Calculated properties

According to DFT (r2SCAN), SmCr2Si2 (I4/mmm) has a density of electronic states at εF of 0.42 per eV per atom. At the DFT (r2SCAN) level, Ti8Mo2Mn (C2/m) shows a density of electronic states at εF of 1.05 per eV per atom.